1. tetragonal MgNi₂Si₂ (I4/mmm, No. 139), Si-site Zn, 1-in-10 replacement: r2SCAN+rVV10 density of states N(E) averaged over approximately E_F ± 0.4 eV 0.446 states/eV per atom
2. scheelite-type BaMoO4 (I41/a), P substituting for Mo, 1 in 4: r2SCAN substitution energy 1.31 eV
3. Hf3Sn2Se5Te5 (P1), neutral Se vacancy (site 5 of 5), 30-atom cell, from the pure elements: rVV10 defect formation energy 2.80 eV
4. tetragonal SrRuZnP(1 0 1) (P4/nmm, No. 129), t_film = 11.1 Å: r2SCAN E_surf 0.77 J/m^2
5. rhombohedral SrAu₂Cu(101̄0) (R3̄m, No. 166), t_film = 10.2 Å: HISS density of states N(E) averaged over approximately E_F ± 0.2 eV 0.273 states/eV per atom
6. ZrV2SnSe8 (P2/m), Ta substituting for V (site 1 of 2), 1 in 4: HSE06+D3(BJ) net spin magnetisation per cell 4.049 μB, largest single-site spin moment (m_max) 1.938 μB
7. cubic CaPd₃S₄ (Pm3̄n, No. 223), neutral Ca vacancy defect, periodic cell with 32 atoms: PBEsol (remark: doubtful: the moment doesn't fit the electron count, so bands are partly filled on this k-mesh) theoretical energy gap between occupied and unoccupied states 0.000 eV
8. ZnInNO (Pca21), (100) surface, 14.7 Å film: r2SCAN+D3(BJ)-ATM E_surf 1.39 J/m^2
9. lonsdaleite germanium, substitutional Bi impurity, 1-in-48 replacement: MS2 (remark: doubtful: it includes the strain energy of another functional's geometry) substitution energy 1.22 eV
10. orthorhombic Fe₄PtNi(1 1 0) (Pmmm, No. 47), t_film = 6.2 Å: r2SCAN (remark: doubtful) E_surf 2.07 J/m^2
11. HfAuCuIn, (110) film, about 9 Å thick, with Ag for the outermost Cu: HSE06 theoretical energy band gap 0.00 eV
12. tetragonal CrCuAl₂ (P4/mmm, No. 123): HSE06 density of states N(E) averaged over approximately E_F ± 0.4 eV 0.305 states/eV per atom, spin polarisation of the electronic states near the Fermi level -0.96 %, largest single-site spin moment (m_max) 3.532 μB
13. monoclinic Ge₂SSe (P2₁/c, No. 14): r2SCAN+rVV10 formation energy -0.27 eV per atom
14. rhombohedral Mo₃Te₄ (R3̄, No. 148), Mo-site Cu, 1-in-12 replacement: PBEsol substitution energy 1.08 eV
15. tetragonal RhCo₂ (P4/nmm, No. 129): r2SCAN (remark: doubtful: it includes the strain energy of another functional's geometry) formation energy 0.04 eV per atom
16. monoclinic SnGe₅ (P2₁/m, No. 11): rev-vdW-DF2 density of states N(E) averaged over approximately E_F ± 0.4 eV 0.081 states/eV per atom
17. Fr₂SnI₄, film with its surfaces parallel to the (100) planes, ~12 Å thick, indexed on the ordered crystal's axes, outermost I replaced by Br: PBEsol average nearest-neighbor distance 3.203 Å, geometric thickness (center to center of the outermost atoms) 9.001 Å, nearest-neighbor distance between a substituted site and the rest of the film 2.763 Å
18. monoclinic ZrNb₃Fe₄P₄ (Pm, No. 6): HSE06 cell volume per atom 12.6 Å^3/atom
19. orthorhombic Sr₃NbTi₂O₉ (Cmmm, No. 65): r2SCAN lattice constant a 5.592 Å, b lattice parameter 16.79 Å, c-axis lattice parameter 3.966 Å
20. monoclinic Ca₃Pd₂Sn₃ (C2/m, No. 12): PBEsol (remark: without LO-TO splitting) maximum zone-center phonon frequency (no LO-TO splitting) 222 cm⁻¹
21. Mg2NF (I41/amd), (001) surface, 10.0 Å film: MS-B86bl E_surf 0.81 J/m^2
22. Sr4IrO6 (R-3c): r2SCAN largest single-site spin moment (m_max) 0.611 μB
23. trigonal Zn₄SSe₃(112̄0) (P3m1, No. 156), t_film = 3.9 Å: PBEsol+D3(BJ) ionization potential (IP) 6.25 eV
24. Ca3Ir2Ge4 (C2/m), (010) surface, 4.3 Å film: r2SCAN theoretical energy band gap 0.00 eV